Simulation summary

| Crystal | Space group | Theory | Theoretical density [g/cm3] | measured |
|---|---|---|---|---|
| β-SnSe | Cmcm | r2SCAN+rVV10 | 6.21 | SnSe (Pnma): density 6.179 g/cm³ (273 K) |
| tetragonal Cu₄Au₅Al | P4/mmm | r2SCAN | 14.2 | - |
| monoclinic La₄CoIn | C2/m | r2SCAN | 6.72 | - |
| tetragonal BaMgAu₅Si₂ | P4/mmm | r2SCAN | 9.86 | - |
| beta-quartz-type BeF₂ | - | r2SCAN | 2.15 | BeF2 (amorphous): density 1.986 g/cm³ (298 K) |
| orthorhombic La₃Au₂Zn₂Ge₄ | Immm | r2SCAN | 8.43 | - |
| Cs2P3 | Fmmm | r2SCAN+rVV10 | 3.40 | - |
| tetragonal SrAu₂O₂ | I4₁/amd | r2SCAN | 9.73 | - |